Calculated properties

[r2SCAN+U] GdRhWO₆ (P3̄1c, trigonal): formation energy = -2.35 eV per atom
[r2SCAN+D3] CuAuIBr (Cmme, orthorhombic): formation energy = -0.13 eV per atom
[DFT-r2SCAN] LiCrVF6 (P312): formation energy = -3.12 eV per atom
[r2SCAN+rVV10] elemental phosphorus (P) (I4/mmm, tetragonal): formation energy = 0.24 eV per atom; vs experimental value: P (red, triclinic): formation enthalpy -17.6 kJ/mol (298 K)
[r2SCANh] Ba₂LaTaO₆ (C2/m, monoclinic): formation energy = -3.39 eV per atom
[r2SCAN+U] RaCrO₄ (I4₁/amd, tetragonal): formation energy = -2.44 eV per atom
[r2SCAN+rVV10] K₃La₃Te₂S₄ (R3̄m, rhombohedral): formation energy = -2.02 eV per atom
[DFT-r2SCAN] ZrCd (P4/mmm, tetragonal): formation energy = -0.14 eV per atom
[r2SCAN+U+rVV10] Mn2IBrCl2 (R3m): formation energy = -1.31 eV per atom
[DFT-r2SCAN] CeCd₃As₃ (P6₃/mmc, hexagonal): formation energy = -0.65 eV per atom
[r2SCAN+D4] Hg₃(HF₂)F (C2/m, monoclinic): formation energy = -1.19 eV per atom
[r2SCAN+rVV10] CsTaSe₃ (P6₃/mmc, hexagonal): formation energy = -1.16 eV per atom